Computed values

- bare Rh(111), reaction CCTBA → CO* + C11H10Co2O5* (dissociative adsorption), 0.99 nm² cell: r2SCAN+rVV10 (remark: not checked against measurements; r2SCAN+rVV10's magnetism here may be an artefact) E_ads of the unreacted molecule (negative = bound) -4.96 eV, energy of reaction from isolated reactants to product, at the best site identified -4.11 eV
- diamond cubic Si, Ni_i-Se_Si, total magnetic moment 0 μB for q = +2 and 1 μB for q = +1: HISS (remark: this method missed its lab check) (2+/+) charge transition level above the VBM 0.74 eV, (2+/+) charge transition level below the CBM 0.68 eV
- Si adatom on the WSi2(101) surface terminated by Si atoms (bulk space group C11b), unreconstructed, termination with the lowest surface energy: DFT (r2SCAN) (remark: not checked against measurements; this ideal face wouldn't be stable in equilibrium; may not be converged with the cell's size) effective formation energy with chemical potentials set by the stoichiometric bulk crystal at 300 °C -0.49 eV
- monoclinic ZrO2 in P21/c, Si_Zr-Si_Zr, charge +1, spin 1/2, about C1 symmetry, nucleus: Zr with 7 O at 2.05 to 2.26 Å, 2.21 Å from the atom with the most spin: hybrid DFT (HSE06) (remark: the isotropic part is numerically unsure by about 3 MHz; the isotropic part lacks core polarization) ⁹¹Zr isotropic hyperfine coupling constant 11.1 MHz
- amorphous In-Ga-Zn oxide (In:Ga:Zn = 3:1:1), O atom (bonded to 2 In and 2 Zn; 2.81 Å from the defect) at interstitial H (charge +1; as a hydroxyl; nearest metals Ga at 2.4 Å, Zn at 2.4 Å, Zn at 2.7 Å, In at 3.0 Å and In at 3.2 Å): DFT (r2SCAN) (remark: such values missed their lab check; a learned potential made the glass) nuclear quadrupole coupling constant C_Q of ¹⁷O 1.93 MHz, asymmetry parameter of the nuclear quadrupole interaction 0.72
- Si/Ti-terminated Ti5Si3(0001) with C in a subsurface interstitial position, 2.1 C nm⁻², minimum-energy subsurface site no deeper than 2.15 Å: RPBE on rescaled rev-vdW-DF2 geometries (remark: the same calculation in rev-vdW-DF2 missed its lab check on pure metals) absorption energy E_abs (C from gaseous CH4 minus 2 H2, negative values exothermic) -0.80 eV, energy relative to adsorbed C -2.05 eV
- reaction W((CH3)3CN)2(N(CH3)2)2(g) + 2 (CH3)2NNH2(g) → W(s) + 4 HN(CH3)2(g) + 3 CH3NCH2(g) + CH3CN(g): rev-vdW-DF2 (remark: this method missed its lab check, putting depositions too far uphill) E_elec(products) − E_elec(reactants) 3.40 eV, reaction free energy at 200 °C with each gas at 1 bar -0.95 eV, reaction free energy at 300 °C with each gas at 1 bar -1.77 eV, reaction free energy at 400 °C with each gas at 1 bar -2.59 eV
- o-HfO2 in Pca21, Y_Hf-N_O, energetically preferred configuration in each charge state: DD-r2SCAN (remark: not checked against measurements) lowest of the three principal elastic dipole components, charge +2, Fermi level pinned to the VBM (positive = lattice dilation) 10.4 eV, P2 (principal elastic dipole components ordered P1 ≤ P2 ≤ P3, positive = expansive), q = +2, EF = E_VBM 19.8 eV, largest elastic dipole eigenvalue at charge +2, Fermi energy at the valence-band maximum (positive if the lattice expands) 21.7 eV
- wurtzite AlN in P63mc, point defect Ag_Al, charge +1, spin 3/2, about C3v symmetry, nucleus: N with 3 Al at 1.89 Å and 1 Ag at 2.13 Å, 2.13 Å from the atom with the most spin: hybrid DFT (HSE06) smallest-magnitude principal value of the ¹⁴N hyperfine tensor -0.81 MHz, ¹⁴N A-tensor eigenvalue of intermediate magnitude -0.81 MHz, ¹⁴N HFC tensor principal value of greatest magnitude 19.5 MHz, core polarisation term of the ¹⁴N isotropic HFCC -7.77 MHz
- α-cristobalite SiO2(101) with 4.9 OCH3 per nm², one impact of a neutral 25 eV Ar atom, incident along the normal, on a line that passes 2.00 Å from H 1.9 Å above the top and 1.51 Å from H 0.6 Å above the top, slab at 0 K: r2SCAN molecular dynamics (remark: one trajectory, not a mean) maximum depth d_max of Ar below the topmost host atom (negative above it) 4.81 Å, r_min(projectile–C) over the trajectory 2.51 Å, r_min(projectile–H) over the trajectory 1.79 Å, r_min(projectile–O) over the trajectory 1.96 Å, r_min(projectile–Si) over the trajectory 1.92 Å
- amorphous In-Ga oxide (In:Ga = 1:5), O atom (bonded to 2 In and 2 Ga; 3.15 Å from the defect) at an O vacancy (charge +2; the missing O was bonded to 3 Ga; nearest metals Ga at 1.7 Å, Ga at 2.1 Å, Ga at 2.2 Å, Ga at 2.5 Å and Ga at 3.3 Å): DFT (r2SCAN) (remark: such values missed their lab check; a learned potential made the glass) nuclear quadrupole coupling constant C_Q of ¹⁷O 1.92 MHz, asymmetry parameter of the nuclear quadrupole interaction 0.61
- Nb2N in P-31m, Cr migration by the vacancy mechanism, on Nb's site, paired with a vacancy of Nb: DFT (r2SCAN) Q_Bader(Cr), lowest-energy state 0.67 e, magnetic moment of Cr in the lowest-energy state 2.45 μB, relaxation volume in the lowest-energy state -7.6 Å³, d_min(Cr-N) in the lowest-energy configuration 2.07 Å